First-principles data

formula	space group	method	bulk modulus [GPa]
Ba2CdBi2	Cmc21	r²SCAN	28
ordered MgSnP1.5As0.5	C2	SOGGA	59